Computed values

formula, case, theory, remark, Ru Bader charge (ground state) [e], Bader charge of Ru with the core hole (hole charge included) [e], spread of the Ru 3d5/2 initial-state shifts across like atoms (highest minus lowest) [eV]
clean Ru(0001) surface, "surface Ru atom (bonded to 9 Ru, and to I of the adsorbate; level with the adsorbate-free surface's top heavy atom; one of 3 alike) beside intact adsorbed EtI, surface coverage 0.99 nm⁻²", r2SCAN on r2SCAN+rVV10 geometries, "at best metastable, as a reacted form is lower", -0.04, -0.31, 0.08